TM predicts that the IrCo(10-10) surface (P-3m1, No. 164) (9.2 Å film) (remark: doubtful: it includes the strain energy of another functional's geometry) has a surface energy γ of 2.88 J/m2.

r2SCAN+D3(BJ) gives an In substitutional on W in WMo<sub>3</sub>Se<sub>7</sub>Te (P3m1, No. 156) (1 in 4) (remark: doubtful) a M<sub>tot</sub> per cell of 0.111 μB and a largest local spin magnetic moment μ<sub>spin</sub> of 0.020 μB.